Calculated properties

AgIn<sub>2</sub>AsSe<sub>2</sub> [I-4m2] by r2SCANh => theoretical band gap 0.59 eV